## Al4GaIn3P8 (P3m1)
HSE06 results
calculated largest eigenvalue gap in the neighborhood of the Fermi level: 1.665 eV
calculated energy gap between occupied and unoccupied states: 1.665 eV

## Cl6Cu2Mo (R3), 2D form, 1 layer
r²SCAN results
average DOS within approximately ±0.2 eV of the Fermi level: 0.574 states/eV per atom
degree of spin polarisation around EF: 99.99 %
maximum local spin moment: 1.817 μ_B